Simulation summary

When Ba2CaPbTe4 (P2/m, #10) is calculated with r2SCAN meta-GGA, the formation enthalpy is -1.64 eV/atom. We ran DFT-LDA on Zr2VB4 (Immm) and found that its DOS near E_F (about ±0.2 eV) is 0.446 states/eV per atom. When Cs2VI3F (Immm, #71) (+3% uniaxial strain parallel to [010]) is calculated with r2SCAN meta-GGA, the average volume per atom is 37.9 Å³ per atom. When YSn2N3 (P-3m1, #164) is calculated with HSE06 hybrid DFT, the average volume per atom is 14.2 Å³ per atom. When TiIr5 (Cmmm) is calculated with PET-OMat-S (machine-learned potential), the formation enthalpy is -0.45 eV/atom. We ran GFN1-xTB (tight binding) on GaAl2BAs4 (Pmm2, #25) (remark: without LO-TO splitting) and found that its maximum zone-center phonon frequency (no LO-TO splitting) is 548 cm^-1. When PbGeTe4 (I422, #97) (under biaxial strain of +1% in the (001) plane, other dimensions fixed) is calculated with r2SCAN meta-GGA, the theoretical E_g is 0.00 eV. We ran r2SCAN meta-GGA on In3GaAl2Sb6 (P-4m2, #115) and found that its lowest optical phonon frequency at Γ (imaginary shown as negative) is 35.66 cm^-1, its directionally averaged lattice thermal conductivity κ_L at room temperature is 14.46 W/(m K), its lattice thermal conductivity perpendicular to the c axis at room temperature is 16.35 W/(m K), its c-axis κ_lat at room temperature is 10.69 W/(m K) and its κ_l,avg (300 K, no isotope scattering) is 14.58 W/(m K). When Rb3AuSeS (R3c, #161) is calculated with DFT-LDA (remark: doubtful: it includes the strain energy of another functional's geometry), the formation enthalpy is -0.96 eV/atom. We ran optPBE-vdW on LiLaO2 (R-3m) and found that its lowest optical phonon frequency at Γ (imaginary shown as negative) is 162.5 cm^-1. When MgHfAg4 (Cmmm, #65) is calculated with HSE03, the DOS near E_F (about ±0.4 eV) is 0.349 states/eV per atom. When LaPt2Zn2 (P4/mmm, #123) is calculated with vdW-DF3-opt2, the lowest optical phonon frequency at Γ (imaginary shown as negative) is 66.24 cm^-1. When Sb3Ga2N4As (R3m) (on the lattice of In3Ga2N4As) is calculated with DFT (PBEsol) (remark: without LO-TO splitting), the maximum zone-center phonon frequency (no LO-TO splitting) is 579 cm^-1. We ran r2SCAN meta-GGA on GaB2P3 (P3m1, #156) and found that its unit-cell edge length a is 3.411 angstrom, its unit cell dimension c is 8.523 angstrom, its ρ_calc is 3.563 g/cc, its average distance from each atom to its closest neighbor is 2.022 angstrom, its shortest Ga–neighbor distance in the first coordination shell is 2.218 angstrom and its longest center-to-vertex distance in the Ga coordination polyhedron is 2.332 angstrom. When Na2TeBr3Cl3 (Cm, #8) is calculated with DFT (PBEsol), the lowest optical phonon frequency at Γ (imaginary shown as negative) is -30.79 cm^-1, the average high-frequency dielectric constant is 3.772 and the isotropically averaged refractive index n(λ → ∞) is 1.942. We ran rVV10 on BiIn2SbTe6 (Cm, #8) ([100], [010] shear strain component = +4.5%) and found that its theoretical E_g is 0.00 eV. When Mg5ZnO6 (R32, #155) (-1% (0001) biaxial strain) is calculated with r2SCAN meta-GGA, the directionally averaged lattice thermal conductivity κ_L at room temperature is 27.34 W/(m K), the lattice thermal conductivity perpendicular to the c axis at room temperature is 20.40 W/(m K), the c-axis κ_lat at room temperature is 41.21 W/(m K) and the κ_l,avg (300 K, no isotope scattering) is 28.29 W/(m K). We ran r2SCAN meta-GGA on ordered In0.8Ga0.2Sb (R3m, #160) and found that its c33 is 87.49 GPa, its c44 is 21.14 GPa, its Poisson's ratio (Voigt–Reuss–Hill average) is 0.277, its empirically estimated Vickers hardness is 3.561 GPa, its v_L (polycrystal) is 3.706 km/s and its polycrystalline transverse sound velocity is 2.059 km/s. We ran r2SCAN meta-GGA on Rb3K3TeS2Se3 (R3) (remark: without LO-TO splitting) and found that its maximum zone-center phonon frequency (no LO-TO splitting) is 360 cm^-1. We ran DFT (PBEsol) on BaMgCu2P2 (P-3m1, #164) (-0.5% (11-20) biaxial strain) and found that its DOS near E_F (about ±0.2 eV) is 0.105 states/eV per atom, its E_strained − E_unstrained is 0.451 meV per atom and its average in-plane stress (tensile positive) is -0.815 GPa. We ran BLYP on AgGa3As2S2 (P-4m2, #115) (lattice parameters set to AgGa3As2Se2 values) (remark: without LO-TO splitting) and found that its maximum zone-center phonon frequency (no LO-TO splitting) is 273 cm^-1. We ran MACE-MPA-0 (machine-learned potential) on RbKNaBi (F-43m, #216) and found that its Hill-averaged shear modulus G_H is 7.35 GPa, its modulus of elasticity (Hill average) is 19.11 GPa, its c11 is 24.05 GPa, its c12 is 11.83 GPa, its c44 is 8.32 GPa and its Poisson's ratio (Voigt–Reuss–Hill average) is 0.300. When La2HfO5 (C2/c, #15) is calculated with HSE06 hybrid DFT, the theoretical E_g (direct) is 4.903 eV. We ran DFT (PBEsol) on ordered ZnS0.5Se0.5 (R3m, #160) and found that its average volume per atom is 20.7 Å³ per atom. When MgZn5S4Se2 (P3m1) (on the lattice of CdZn5S4Se2) is calculated with HSE12+SOC, the theoretical E_g is 2.91 eV. When RuCoNiAl3 (P4mm) (+2% biaxial strain in the (110) plane) is calculated with MACE-MPA-0 (machine-learned potential), the E_strained − E_unstrained is 10.36 meV per atom and the average in-plane stress (tensile positive) is 6.327 GPa. When LuScNb2O8 (I-4m2, #119) (lattice parameters set to LuScV2O8 values) is calculated with MACE-MPA-0 (machine-learned potential), the lowest optical phonon frequency at Γ (imaginary shown as negative) is -56.66 cm^-1. When NbNi2 (Immm) is calculated with vdW-DF-cx, the average volume per atom is 12.6 Å³ per atom. When BaY2O4 (barium yttrium oxide) (Fd-3m, #227) (+1.5% (110) biaxial strain) is calculated with HSE06 hybrid DFT, the theoretical E_g is 4.76 eV. We ran optPBE-vdW on HfMnAu4 (C2/m) and found that its magnetic moment per atom is 0.71 μB/atom. When Rh2Sn3Si (Fmm2) is calculated with DFT (PBEsol), the theoretical E_g is 0.00 eV. When FrK2TaO4 (I-42m, #121) is calculated with HISS, the Debye temperature Θ_D from the average sound velocity is 177.4 K.